First-principles data

HSE06 hybrid DFT run on CaIn3Bi2 (C2/c, #15), (110) slab, film thickness 11.2 Å finished: work function = 4.2 eV
r2SCAN meta-GGA run on V5W4Ru, (101) slab, thickness ≈ 9 Å, indexed as {510} in the underlying cubic cell finished: work function = 3.9 eV
BEEF-vdW run on MgZr3Pt2PdAl2 (Amm2, #38), (010) slab, film thickness 12.4 Å finished: work function = 4.1 eV
DFT (PBEsol) run on CoNi2Cu (P4/mmm, #123), (110) slab, film thickness 5.2 Å finished: work function = 5.0 eV
r2SCAN meta-GGA run on PdCu3Ga3 (P63/m, #176), (0001) slab, film thickness 6.3 Å finished: work function = 4.6 eV
DFT-LDA run on La2NiAl4Ge2 (I4/mmm), (100) surface, 8.5 Å film finished: work function = 3.6 eV
MS-B86bl run on TiNb2Mo3 (Cmm2, #35), (010) slab, film thickness 9.0 Å finished: work function = 4.4 eV
r2SCAN+SOC run on PdPtGe (I-4m2, #119), (100) slab, film thickness 4.0 Å finished: work function = 5.0 eV
EV93 run on SrCaAg (I4mm, #107), (100) slab, film thickness 3.8 Å (remark: doubtful: the cells may differ in a second way, such as a distortion that only some of them made, so their differences needn't come from the stated change) finished: work function = 2.8 eV
r2SCAN+rVV10 run on YFe6Si6 (P6/mmm, #191), (10-11) slab, film thickness 3.7 Å finished: work function = 4.7 eV
DFT (PBEsol) run on Hf6CuTe2, (10-10) slab, thickness ≈ 13 Å, indices referred to the ordered cell, Ti substituted for the outermost Hf (remark: doubtful: the cells may be in different spin or electronic states, so their differences needn't come from the stated change) finished: work function = 3.6 eV
DFT (PBEsol) run on Rh2Ni (P-3m1), (10-10) surface, 6.8 Å film finished: work function = 5.0 eV
DFT-LDA run on Au2Cu8Ge (C2/m), (110) surface, 9.6 Å film finished: work function = 5.0 eV
HISS run on MgCoZn12 (C2/m, #12), (100) slab, film thickness 10.4 Å finished: work function = 4.2 eV
HSE06 hybrid DFT run on ordered GaP0.5Sb0.5, (010) slab, thickness ≈ 7 Å, indexed as {11-20} in the underlying hexagonal cell, B substituted for the outermost Ga (remark: doubtful: this k-mesh is coarse for a metal) finished: work function = 5.2 eV
MGGAC run on VWMo2Si8 (Cmm2, #35), (010) slab, film thickness 11.7 Å finished: work function = 4.7 eV